Computed values

Formula	System	Functional	Remark	Electric quadrupole interaction constant C_Q(⁶⁷Zn) [MHz]
amorphous multicomponent oxide with In, Ga and Zn cations in a mole ratio of 2:1:3	Zn atom (bonded to 4 O; 3.91 Å from the defect) at interstitial H (charge -1; as H on metal; nearest metals Zn at 1.6 Å, In at 1.9 Å, In at 3.1 Å, In at 3.3 Å and Zn at 3.5 Å)	LAK on r2SCAN geometries	such values missed their lab check; a learned potential made the glass; usually not the lowest form at this charge	22.5
Ga-Zn-O in the amorphous phase (Ga:Zn at. ratio 1:5)	Zn atom (bonded to 4 O at 1.92 to 1.99 Å), defect-free quenched configuration #5	r2SCAN with semicore states	such values missed their lab check; a learned potential made the glass	11.0